Computed values

gaseous Sc(NHMe)3, name: tris(methylamido)scandium | ωB97X-D3(BJ) | Hirshfeld charge on the Sc atom 0.71 e | Hirshfeld charge on each methylamido ligand -0.24 e
iridium oxide (IrO2) in P42/mnm, tetragonal, rutile-type structure, in shear on (010) along [001], other stresses relaxed | r²SCAN (remark: run without spin, though a magnetic state lies lower at the highest stress; past the peak, where the crystal may have given way) | true shear stress (at 42.9% shear strain) 40.1 GPa
CHCHC(a) → C2H2(a) + C(a) on the rhodium (100) surface | harmonic transition-state theory on optB88-vdW//rev-vdW-DF2 (remark: the same calculation in rev-vdW-DF2 missed its lab check on barriers) | log10 of the forward rate constant in s⁻¹ (200 °C) 9.1 | log10 of the forward rate constant in s⁻¹ (300 °C) 9.8 | log10 of the forward rate constant in s⁻¹ (400 °C) 10.3 | log10 of the backward rate constant in s⁻¹ (300 °C, per site at unit coverages) -0.2
Si-site Hf near the boundary between SiO2 and polar-face 4H-SiC, 2.5 Å into the amorphous SiO2 from interface 2, the C face, (000-1), of 4H-SiC against SiO2, at a site bonded to 1 C + 3 O | HSE06 (remark: one site in one model; includes a wider rearrangement of the stack; its rebonding leaves an atom further out short of a bond; this method missed its lab check) | transition level above valence band of amorphous SiO2 (-1/-2) 4.79 eV | transition level below conduction band of amorphous SiO2 (-1/-2) 2.68 eV
Ge-Si bond oxidation by H2O2 + NH3 in water (SiGe, cluster model Ge(SiH3)2(OH)-SiH3), 3 further explicit waters, etchant at 1 mol/L, its parts already together, multistep oxidation | r2SCAN-D4/SMD//B3LYP-D4 (remark: this method missed its lab check) | Gibbs energy of the reactant complex relative to the separated reactants (25 °C) 16.2 kJ/mol | Gibbs energy of the first transition state relative to the separated reactants (Si-O forms and H transfer, 25 °C) 37.7 kJ/mol | Gibbs energy of the intermediate relative to the separated reactants (with the bond whole, 25 °C) 30.8 kJ/mol | Gibbs energy of the second transition state relative to the separated reactants (Ge-O forms, Ge-Si breaks and O-O breaks, 25 °C) 27.4 kJ/mol | Gibbs energy of the product complex relative to the separated reactants (25 °C) -417.9 kJ/mol
amorphous indium gallium zinc oxide with an atomic ratio of In:Ga:Zn = 1:2:1, O atom (bonded to 2 Ga and 1 Zn at 1.85 to 1.91 Å), defect-free, quenched sample 6 | LAK on r2SCAN geometries (remark: such values missed their lab check; a learned potential made the glass) | quadrupole coupling C_Q of ¹⁷O 4.49 MHz
metal–ferroelectric–metal stack (P4mm BaTiO3 (001) film, IrO2 (110) electrodes with O termination, short-circuited), 11 cation planes thick, ending in BaO, rutile IrO2 strained to fit the film, single domain, polarity named as it started, at the interface that the polarization points away from | r2SCAN+rVV10 (remark: not checked against measurements; the film didn't stay uniform, so its phase and any polarization are only the starting ones; an interface reacted) | areal density of contacts from the film's O to the electrode's Ir 3.8 per nm² | shortest length of contacts from the film's O to the electrode's Ir 1.92 Å | mean length of contacts from the film's O to the electrode's Ir 1.95 Å | areal density of contacts from the film's Ba to the electrode's O 11.4 per nm² | shortest length of contacts from the film's Ba to the electrode's O 2.52 Å | mean length of contacts from the film's Ba to the electrode's O 2.81 Å
corundum (alumina), C incorporated on the O sublattice paired with Zn incorporated on the Al sublattice, charge -1, spin 1, about C1 symmetry, nucleus: Al with 5 O at 1.86 to 1.97 Å and 1 C at 2.07 Å, 2.07 Å from the atom with the most spin | r2SCAN on HSE06 geometries | quadrupole coupling eQVzz/h of ²⁷Al -3.73 MHz | net spin on the atom (in its Voronoi cell) 0.056 electrons
cubic yttrium oxide in Ia-3, cubic, N incorporated on the O sublattice paired with N incorporated on the O sublattice, charge +1, spin 1/2, about C2 symmetry, nucleus: Y with 4 O at 2.25 Å and 2 N at 2.27 Å, 2.27 Å from the atom with the most spin | DD-PBE0 on HSE06 geometries | net spin on the atom (in its Voronoi cell) -0.004 electrons
amorphous indium gallium zinc oxide with an atomic ratio of In:Ga:Zn = 1:1:2, O atom (bonded to 2 Ga and 1 Zn; 2.90 Å from the defect) at an O vacancy (charge 0; the missing O was bonded to 2 Ga and 1 Zn; nearest metals Ga at 1.5 Å, Ga at 1.7 Å, Zn at 2.0 Å, Zn at 3.5 Å and Ga at 3.6 Å) | r²SCAN (remark: such values missed their lab check; a learned potential made the glass) | quadrupole coupling C_Q of ¹⁷O 5.10 MHz | field-gradient asymmetry η 0.55
amorphous In-Ga-Zn oxide (In:Ga:Zn = 2:3:1), Ga atom (bonded to 5 O at 1.89 to 2.02 Å), defect-free, quenched sample 3 | LAK on r2SCAN geometries (remark: such values missed their lab check; a learned potential made the glass) | quadrupole coupling C_Q of ⁷¹Ga 15.1 MHz
the reaction Al(Me-amd)(CH3)* → Al(CH3)* + Me-amd* on NiAl(100), Me-amd: N,N'-dimethylacetamidinate | non-spin-polarized r2SCAN+rVV10//rev-vdW-DF2 in VASP (remark: the same calculation in rev-vdW-DF2 missed its lab check; these minima needn't be the lowest) | forward barrier from the local minimum just before the transition state 0.020 eV | reverse barrier from the local minimum just after the transition state 1.076 eV